Simulation summary

## RbLuS₂ (space group #194)
HSE06 results
calculated Eg (direct): 4.241 eV